Within GGA-PBEsol, the band of the umbrella of CH3 bonded to Hf (one mode per cell) at the reacting site after the step O-H* + Hf(MeCp)2Me(OMe) → O-Hf(MeCp)Me(OMe)* + MeCpH on (101) surface of α-cristobalite SiO2 with 4.9 Q³ silanols/nm² (A_cell = 1.6 nm²) (remark: not checked against measurements; the product may have lower forms) is found to have an IR band intensity per simulation cell (electric field along the surface normal) of 0.0 km/mol.